Computed values

| compound | system | functional | remark | energy of solution per Ga ion, β-Ga₂O₃ taken up, monoclinic HfO₂ given off [eV per Ga] | ΔE_vac(doped) − ΔE_vac(undoped), both taken as the originally higher-E_vac face minus the originally lower one [eV] |
|---|---|---|---|---|---|
| freestanding Hf₀.₅Zr₀.₅O₂ membrane with (100) faces and 6 cation layers, derived from the polar oIII polymorph (Pca2_1) | polar axis c, Hf and Zr in alternate planes, 1×2 cell, bare, doped with 2 Ga for Hf and 1 O vacancy per 51 Å² cell, dopants in the outermost cation layer at the face with the lower vacuum level before doping | LDA on r²SCAN+rVV10 geometries | not checked against measurements; the doped film is only metastable | -0.314 | -0.23 |